First-principles data

- Ca2CsO6I (R3): DFT-r2SCAN compression modulus 74 GPa
- SnCoCu4SiS7 (P1): DFT-PBEsol (remark: not the ground state) compression modulus 87 GPa
- Co2ZrP2 (I4/mmm): DFT-PBEsol compression modulus 215 GPa
- Al12RhIr3 (Imm2): PET-MAD-S 1.6 (machine-learned potential) compression modulus 137 GPa